First-principles data

When the etch step (*F)(*O)TiF3 → the surface without it + TiF4(g) (TiF4 leaving; once the site has reacted with 4 HF) on bare anatase TiO2(101) (1.16 nm² cell) is calculated with ωB97M-V//r2SCAN+rVV10 (remark: not checked against measurements), the ΔE_rxn (to separated products) is 1.50 eV.
We ran optB88-vdW//rev-vdW-DF2 on the reaction Al(CH3CH(CH2)CH3)3* + TiCpCl3* → Al(CH3CH(CH2)CH3)3Cl* + TiCpCl2* on Al-terminated Al3Ti(110) (remark: this method puts whole depositions too far uphill) and found that its ΔE_rxn (species adsorbed separately) is -0.95 eV.
When the reaction AlH(CH3)I* → AlH(CH3)* + I* on Al-terminated Al3Ta(110) is calculated with optB88-vdW//rev-vdW-DF2 (remark: this method puts whole depositions too far uphill), the ΔE_rxn (species adsorbed separately) is 0.31 eV.
We ran r2SCAN+rVV10//rev-vdW-DF2 on the reaction Al(MeCp)Cl* → AlCl* + (MeCp)* on Al/Sc-terminated Al3Sc(111) (remark: this method puts whole depositions too far uphill) and found that its ΔE_rxn (species adsorbed separately) is -0.61 eV.
When the reaction Si-O + HBr → Si-Br + H-O of one molecule with one Si-O bond in organosilicate glass (SiCOH) with CH3/Si = 1 (Si22C22O33H66 model) (at one 1.64 Å bond picked for a low transition state, with the attacked Si bonded to O at 1.61, O at 1.64, O at 1.64 and C at 1.84 Å, and the leaving O to 2 Si at an angle of 127° to the bond) is calculated with rev-vdW-DF2 on r2SCAN+rVV10 geometries (remark: the same calculation in r2SCAN+rVV10 missed its lab check on reaction energies; the glass is a bond-switching model), the energy change on reaction, starting from the free gas and the gas-free glass (negative when favoured) is 0.23 eV.
When the step CH3OH* + F* → CH3O* + HF* on Mo(110) with a preadsorbed F coverage of 10.7 nm⁻² (1.12 nm² cell) is calculated with RPBE//rev-vdW-DF2 (remark: not checked against measurements; the layer rearranges into a lower form than its reference; the layer rearranges into a higher form than its reference, and a lower one may exist; an adsorbed state may be short-lived; the layer has a lower arrangement that the search missed), the ΔE_rxn (species adsorbed separately) is -0.21 eV.
When the reaction IrCp(CO)2* → Ir(CO)2* + (Cp)* on Ir(111) is calculated with r2SCAN+rVV10//rev-vdW-DF2 (remark: this method puts whole depositions too far uphill), the ΔE_rxn (species adsorbed separately) is -0.23 eV.
We ran r2SCAN+rVV10 on the reaction Si-CH3 + NH3 → Si-NH2 + CH4 of one molecule with one Si-CH3 bond in hydrogenated amorphous silicon carbonitride (SiCN:H) with 39% H (modelled as Si36N22C28H54) (lowest found in a search over such bonds) (remark: this method missed its lab check on reaction energies; the glass is a bond-switching model) and found that its energy change on reaction (starting from the free gas and the empty glass, by-product lost to the gas phase, negative if energetically favoured) is -1.02 eV.
When loss of one H atom from adsorbed CH3OH to the surface, forming CH3O* and H*, on Si-terminated WSi2(112) in the tetragonal phase is calculated with optB88-vdW//rev-vdW-DF2 (remark: not checked against measurements), the ΔE_rxn (species adsorbed separately) is -1.51 eV.
When the reaction [C7H17NO2Si]H* + MoCl5 → [C7H17NO2Si]MoCl4* + HCl at a full inhibitor layer of (3-aminopropyl)triethoxysilane (bound by APTES + H* → SiC7H18NO2* + C2H6O; 1.4 per nm²) on a-SiO2 (4.1 OH/nm²) (1.45 nm² cell) is calculated with optB88-vdW//r2SCAN+rVV10 (remark: not checked against measurements; one patch of a glass that a learned potential made; the separated products may be too high; the slab has a lower form), the overall reaction energy, separated reactants to separated products is -0.42 eV.
When the reaction of adsorbed SiH4 with adsorbed Cl to form adsorbed SiH3 and adsorbed HCl on the Si-terminated (10-12) facet of NbSi2 is calculated with optB88-vdW//rev-vdW-DF2 (remark: not checked against measurements), the ΔE_rxn (species adsorbed separately) is 1.04 eV.
We ran RPBE//r2SCAN+rVV10 on the reaction CCTBA → Co2(CO)5(C6H10)* + CO* (CCTBA = dicobalt hexacarbonyl tert-butylacetylene) on clean Ru(0001) (1.01 nm² cell) (remark: not checked against measurements; other bonds change too) and found that its reaction energy with the products still adsorbed and the surface annealed, referenced to the separated reactants is -3.07 eV.
We ran RPBE//rev-vdW-DF2 on the reaction Ni(iPr-amd)2* → Ni(CH3CH(CH2)NC(CH3)NCH(CH3)CH3)(iPr-amd)* + H* on Al/Ni-terminated NiAl(110) (iPr-amd: N,N'-diisopropylacetamidinate) (remark: this method puts whole depositions too far uphill) and found that its ΔE_rxn (species adsorbed separately) is -0.17 eV.
When the reaction C=C + H2O → C(OH)-CH of one molecule with one C=C bond in hydrogenated a-C containing 36 atom % H (C96H54 supercell) (at one 1.33 Å bond picked as typical, with the attacked C bonded to 3 C, and the double bond's other C to 3 C at angles of 108° and 125° to the bond) is calculated with r2SCAN on r2SCAN+rVV10 geometries (remark: the same calculation in r2SCAN+rVV10 missed its lab check on reaction energies; the glass is a bond-switching model), the energy change on reaction, starting from the free gas and the gas-free glass (negative when favoured) is 0.76 eV.
When the reaction TiI4* + Si* → TiI3* + SiI* on Si/Ti-terminated C54-TiSi2(131) (axes a < b < c) is calculated with RPBE//rev-vdW-DF2 (remark: this method puts whole depositions too far uphill; the surface itself rearranges), the ΔE_rxn (species adsorbed separately) is 0.44 eV.
We ran PBE0-D3(BJ) on r2SCAN+rVV10 geometries on the reaction Si-F + HF → Si-F + HF of one molecule with one Si-F bond in fluorosilicate glass (SiOF) with 7% F (modelled as Si36F8O68) (at one 1.58 Å bond picked as typical, with the attacked Si bonded to F at 1.58, O at 1.60, O at 1.61 and O at 1.61 Å, and the leaving F to 1 Si) (remark: the same calculation in r2SCAN+rVV10 missed its lab check on reaction energies; the glass is a bond-switching model; an exchange, so it measures only a rearrangement of the glass) and found that its energy change on reaction (starting from the free gas and the empty glass, by-product lost to the gas phase, negative if energetically favoured) is 0.00 eV.
When CH3N(C)CHCH(O)N(CH)CH3* → CH3N(C)CH(O)CHN(C)CH3* + H* on Co(0001) is calculated with RPBE//rev-vdW-DF2 (remark: not checked against measurements), the ΔE_rxn (species adsorbed separately) is -0.62 eV.
We ran optB88-vdW//r2SCAN+rVV10 on the reaction AlMe3 → AlMe2* + Me* (AlMe3 = trimethylaluminium) at a full inhibitor layer of bis(dimethylamino)dimethylsilane (bound by SiMe2(NMe2)2 + H* → SiC4H12N* + C2H7N; 1.8 per nm²) on a-Al2O3 (7.2 OH/nm²) (1.11 nm² cell) (remark: not checked against measurements; one patch of a glass that a learned potential made; the slab has a lower form) and found that its reaction energy before product desorption, relative to the separated reactants is -0.84 eV.
We ran r2SCAN+rVV10 on the reaction O-H* + SiMe3(NMe2) → O-SiMe3* + HNMe2 (SiMe3(NMe2) = (dimethylamino)trimethylsilane) on amorphous WO3 with an OH density of 4.1 nm⁻², as a model of native W oxide (1.46 nm² cell) (remark: not checked against measurements; one patch of a glass that a learned potential made) and found that its reaction energy before product desorption, relative to the separated reactants is -0.84 eV, its overall reaction energy, separated reactants to separated products is -0.72 eV and its reaction energy for desorption of the gaseous product is 0.13 eV.
When the decomposition of adsorbed Co(CO)(NO) to adsorbed Co(NO) and CO over Co/Si-terminated CoSi(100) with 15.4 preadsorbed silicon atoms per square nanometer (1.17 nm² cell) is calculated with r2SCAN+rVV10//rev-vdW-DF2 (remark: this method puts whole depositions too far uphill; the surface itself rearranges; the layer rearranges into a higher form than its reference, and a lower one may exist; the slab's lower magnetic state isn't used), the ΔE_rxn (species adsorbed separately) is 0.10 eV.
We ran rev-vdW-DF2 on r2SCAN+rVV10 geometries on the reaction Si-H + HCl → Si-Cl + H2 of one molecule with one Si-H bond in amorphous Si40C44H60 (SiC:H, [H] = 42 at.%) (at one 1.48 Å bond picked as typical, with the attacked Si bonded to H at 1.48, C at 1.92, C at 1.93 and C at 2.03 Å, and the leaving H to 1 Si) (remark: the same calculation in r2SCAN+rVV10 missed its lab check on reaction energies; the glass is a bond-switching model) and found that its energy change on reaction (starting from the free gas and the empty glass, by-product lost to the gas phase, negative if energetically favoured) is -0.12 eV.
When the reaction Al(CH2CHCH2)(N(CH3)2)2* → Al(CH2CHCH2)(N(CH3)2)* + N(CH3)2* on Al/Rh-terminated RhAl(110) is calculated with r2SCAN+rVV10//rev-vdW-DF2 (remark: this method puts whole depositions too far uphill), the ΔE_rxn (species adsorbed separately) is 0.15 eV.
We ran ωB97M-V//r2SCAN+rVV10 on the etch step (*Si)SiCl3 + Cl2(g) → *SiCl + SiCl4(g) (Cl2 breaking the last Si-Si back bond; once the site has reacted with 2 HCl) on Si(100)(2×1)-H, one H atop each dimer atom (1.18 nm² cell) (remark: not checked against measurements; a ligand bridges two atoms, which the equation doesn't show; other bonds change too) and found that its overall reaction energy, separated reactants to separated products is -1.20 eV.
We ran rev-vdW-DF2 on the surface reaction Al(CH3)2Cl* + RuF5* ⟶ Al(CH3)2ClF* + RuF4* on the Al-terminated RuAl(100) slab (remark: this method puts whole depositions too far uphill) and found that its ΔE_rxn (species adsorbed separately) is -2.05 eV.
When CHCHCO* dissociation into C2H2* and CO* on Rh(211) is calculated with r2SCAN+rVV10//rev-vdW-DF2 (remark: not checked against measurements; the slab's lower magnetic state isn't used), the ΔE_rxn (species adsorbed separately) is -1.07 eV.
When the reaction Al(Me-amd)(C2H5)2* → Al(C2H5)2* + Me-amd* on Al-terminated θ-CuAl2(001) (Me-amd: N,N'-dimethylacetamidinate) is calculated with rev-vdW-DF2 (remark: this method puts whole depositions too far uphill), the ΔE_rxn (species adsorbed separately) is 0.21 eV.
When the reaction cyclo[CH2CH2CHCHCH]* → CpH* + H* on Si-terminated IrSi(011) (axes b < a < c) is calculated with r2SCAN+rVV10//rev-vdW-DF2 (remark: not checked against measurements), the ΔE_rxn (species adsorbed separately) is -0.05 eV.
When hydrogenation of the surface acac ligand to Hacac* by CH3OH*, leaving CH3O*, on Ni(111) (Hacac: acetylacetone (enol), acac: acetylacetonate) is calculated with rev-vdW-DF2 (remark: not checked against measurements), the ΔE_rxn (species adsorbed separately) is -0.12 eV.
We ran optB88-vdW//rev-vdW-DF2 on the surface step CH3CH2OH* + Br* → CH3CH2O* + HBr* on the (110) face of tungsten (remark: not checked against measurements) and found that its ΔE_rxn (species adsorbed separately) is 0.94 eV.
When the reaction cyclo[CH(SiI3)CHCHCHCH]* → cyclo[CH(SiI2)CHCHCHCH]* + I* on Si-terminated tetragonal MoSi2(112) is calculated with r2SCAN+rVV10//rev-vdW-DF2 (remark: not checked against measurements; the surface itself rearranges), the ΔE_rxn (species adsorbed separately) is -1.44 eV.
When the etch step *PtCl + *Cl → PtCl2(g) (the Pt is an adatom, and takes Cl from the terrace) on Pt(111) with 5.6 Cl per nm² on its terrace (1.07 nm² cell) is calculated with RPBE//r2SCAN+rVV10 (remark: not checked against measurements; its electronic state is in doubt), the reaction energy excluding product desorption is -0.11 eV and the energy change to the adsorbed product in its lowest-energy binding mode found is -0.09 eV.
We ran r2SCAN+rVV10 on the reaction Si-C + NH3 → Si-NH2 + H-C of one molecule with one Si-C bond in Si46N32C26H28 model of a-SiCN:H at 21 at% H (at one 1.88 Å bond picked as typical, with the attacked Si bonded to 2 N and 2 C, and the leaving C to 1 H and 3 Si at angles of 109°, 114° and 116° to the bond) (remark: this method missed its lab check on reaction energies; the glass is a bond-switching model; this glass's gap and easiest reactions may be those of defects) and found that its energy change on reaction, starting from the free gas and the gas-free glass (negative when favoured) is 0.05 eV.